DFT results

1. V2B3 (space group Cmcm): DFT (r2SCAN) r2SCAN resistivity of a square wire of width 8 nm at 300 K, including any spin-orbit correction 20.4 uOhm cm, τ_Drude(300 K) 17.8 fs, phonon-limited resistivity at 77 K from the Ziman formula (r2SCAN, including any spin-orbit correction) 0.48 uOhm cm, intraband plasma energy at the r2SCAN level 4.60 eV, relative increase in electron-phonon resistivity with temperature at 300 K in r²SCAN (spin-orbit correction included, if any) 0.489 % per K, maximum-to-minimum directional resistivity ratio from r2SCAN with any spin-orbit coupling correction 1.57
2. AlS (space group R3m): r²SCAN+D4 bulk modulus B0 33 GPa
3. chalcopyrite As2BeSn: Boltzmann equation in r²SCAN+rVV10 κL,max/κL,min at 300 K (r2SCAN, BTE) 1.14, lowest directional κL at 300 K (r2SCAN, phonon BTE) 23.02 W/mK, mean relative phonon linewidth at 300 K (dispersion-corrected r2SCAN) 0.3 %, Tr(κL)/3 at 300 K from DFT (r2SCAN) and the Boltzmann transport equation 25.23 W/mK
4. Th3P4-type Nd3Te4: a learned potential, quasi-harmonic to first order, on a structure that the potential relaxed and DFT didn't thermal expansion coefficient along the c axis at 300 K from a machine-learned potential 14.6 10⁻⁶/K